We ran SevenNet-0+D3(BJ) (machine-learned potential) on Sn3GeS2Se6 (P3m1) (remark: without LO-TO splitting) and found that its top zone-centre optical mode is 277 1/cm.
When FeIr7 (Fm-3m) is calculated with SevenNet-l3i5 (machine-learned potential) (remark: not the ground state; without LO-TO splitting), the top zone-centre optical mode is 186 1/cm.
We ran MS2 on Ag7Pt (#225) (on the lattice of Rh7Pt) and found that its density of states within about 0.2 eV of the Fermi energy is 0.226 states/eV per atom.
We ran PET-OMat-S (machine-learned potential) on Hg5SSe4 (#160) and found that its Hill shear modulus is 15.07 GPa, its isotropic Young's modulus in the Voigt–Reuss–Hill (VRH) scheme is 40.39 GPa, its elastic stiffness coefficient c11 is 68.34 GPa, its elastic stiffness coefficient c12 is 31.85 GPa, its elastic stiffness coefficient c13 is 27.19 GPa and its elastic stiffness coefficient c33 is 70.71 GPa.
We ran HSE06+D3 on LaF2Cl (R-3m) (remark: without LO-TO splitting) and found that its top zone-centre optical mode is 381 1/cm.
We ran MACE-MPA-0 (machine-learned potential) on Sn2Ge4Se2Te3S (#8) and found that its bulk modulus B is 31 GPa.
When Na2CaZnF6 (#225) is calculated with PBEsol, the E_f is -2.84 eV atom⁻¹.
When SnGe3 (P-4m2) (+1% biaxial strain in the (001) plane) is calculated with r2SCAN, the atomic volume is 26.1 Å³ per atom.